r²SCAN predicts that a neutral vacancy on the Cu sublattice in HfCuAl2 in P4/mmm (vs. pure elements, 32 atoms/cell) has a formation energy of 1.8 eV.